Compound	Case	Functional	Remark	Position of the 0/-1 charge transition level relative to the valence-band maximum of 4H-SiC [eV]	Position of the -1/-2 charge transition level relative to the valence-band maximum of 4H-SiC [eV]
C vacancy with added 2 H near the interface of SiO2 on the polar faces of 4H-SiC	d = 3.8 Å into 4H-SiC, interface 1: SiO₂/Si-face 4H-SiC(0001)	TASK	one site in one model; a metastable level in HSE06; the same calculation in HSE06 missed its lab check	2.81	2.61